Calculations on SnBi2Se2Te2 [R3m] (+0.8% biaxial strain in the (0001) plane) with rVV10 yield a strain energy of 0.827 meV per atom and a mean in-plane stress (negative in compression) of 0.505 GPa.
Calculations on Sc2CF2 [R-3m, rhombohedral] ((0001) biaxial strain, ε = +0.75%) with PET-MAD-S 1.6+D3(BJ) (machine-learned potential) yield a strain energy of 1.293 meV per atom and a mean in-plane stress (negative in compression) of 2.112 GPa.
Calculations on the aluminum tin selenide Al2SnSe [I-42d, tetragonal] ((110) biaxial strain, ε = +2%) with vdW-DF2 yield a strain energy of 4.881 meV per atom and a mean in-plane stress (negative in compression) of 1.449 GPa.
With LDA, we obtain for Sr2WO5 [C2/c] (+2.4% biaxial strain in the (001) plane) a strain energy of 9.834 meV per atom and a mean in-plane stress (negative in compression) of 2.739 GPa.
Calculations on the calcium silver rhodium hydride CaAgRhH6 [F-43m, cubic] (uniaxial strain ε = -1.5% along [001]) with vdW-DF2 yield a strain energy of 0.492 meV per atom and a σ (uniaxial, tension positive) of -0.868 GPa.
Calculations on Ga2AlN2P [Imm2, orthorhombic] (+1.5% equibiaxial strain in (100), other strain components zero) with r2SCAN+D4 yield a strain energy of 7.011 meV per atom and a mean in-plane stress (negative in compression) of 5.479 GPa.
With r2SCAN, we obtain for CsK2InCl6 [R3] (-1% biaxial strain in the (0001) plane) a strain energy of 0.510 meV per atom and a mean in-plane stress (negative in compression) of -0.236 GPa.
Calculations on the strontium calcium oxide SrCa3O4 [Pm-3m, cubic] ((001) biaxial strain, ε = +1%) with PBEsol yield a strain energy of 1.887 meV per atom and a mean in-plane stress (negative in compression) of 2.261 GPa.
Calculations on MgZn2SSe2 [I-4m2, tetragonal] ((100) biaxial strain, ε = +2%) with PBEsol yield a strain energy of 6.061 meV per atom and a mean in-plane stress (negative in compression) of 2.230 GPa.
Calculations on the gallium aluminum arsenide GaAlAs2 [P3m1, trigonal] ((0001) biaxial strain, ε = +1%) with GFN1-xTB (tight binding) yield a strain energy of 1.876 meV per atom and a mean in-plane stress (negative in compression) of 1.282 GPa.
With PET-OMAD-S (machine-learned potential), we obtain for Al5As2Sb3 [R-3m] (-2% biaxial strain in the (11-20) plane) a strain energy of 6.324 meV per atom and a mean in-plane stress (negative in compression) of -2.464 GPa.
With TPSS, we obtain for In2BP3 [I-4m2, tetragonal] (+3% uniaxial deformation along [001], cell otherwise fixed) a strain energy of 7.843 meV per atom and a σ (uniaxial, tension positive) of 4.288 GPa.
With PBEsol, we obtain for BaSrCa2O2Te2 [P3m1, trigonal] ((0001) biaxial strain, ε = +1.2%) a strain energy of 1.355 meV per atom and a mean in-plane stress (negative in compression) of 0.623 GPa.
With r2SCAN, we obtain for Na3WO3F3 [R3, rhombohedral] (uniaxial strain ε = -1.2% along [0001]) a strain energy of 0.336 meV per atom and a σ (uniaxial, tension positive) of -0.677 GPa.
With LDA, we obtain for half-Heusler HfPtGe [F-43m, cubic] (uniaxial strain ε = +2.4% along [001]) a strain energy of 4.156 meV per atom and a σ (uniaxial, tension positive) of 3.019 GPa.
Calculations on InSbSeTe2 [C2/m, monoclinic] (uniaxial strain ε = +1% along [010]) with MACE-MPA-0+D3(BJ) (machine-learned potential) yield a strain energy of 0.401 meV per atom and a σ (uniaxial, tension positive) of 0.429 GPa.